Simulation summary

MACE-MPA-0 (machine-learned potential) gives MgLaLuO4 (Aem2, no. 39) a ΔEf of -3.33 eV per atom.
r2SCAN-L gives tetragonal YSi2 (biaxially strained by +3.6% in the (001) plane) a theoretical VBM–CBM gap of 0.00 eV. Measurements on unstrained YSi2 (phase not stated) find a band gap of 0 eV (metallic, no gap).